According to DFT-HSE06, the complex formed by an O atom occupying a N lattice site and a Si atom occupying an Al lattice site (O_N–Si_Al) in wurtzite aluminium nitride (#186) (charge -1, spin 1/2, about Cs symmetry, nucleus: Al with 4 N at 1.88 to 1.90 Å, 3.26 Å from the atom with the most spin, mean of 2 alike) (remark: the isotropic part lacks core polarization) has a principal ²⁷Al hyperfine coupling of smallest magnitude of 22.3 MHz, a principal ²⁷Al hyperfine coupling of second-largest magnitude of 22.6 MHz and a largest-magnitude principal value of the ²⁷Al hyperfine tensor of 27.5 MHz.